DFT results

At the r2SCAN on HSE06 geometries level, Zn on Sn's site in rutile SnO2 [P42/mnm] (charge 0, spin 1, about C2v symmetry, nucleus: Sn with 6 O at 2.01 to 2.14 Å, 2.14 Å from the atom with the most spin, mean of 2 alike) (remark: a lower, rearranged state exists; the isotropic part lacks core polarization) shows an isotropic ¹¹⁹Sn hyperfine coupling constant A_iso of 82.1 MHz and an axial component b of the tin-119 hyperfine tensor (A∥ = A_iso + 2b) of 2.74 MHz.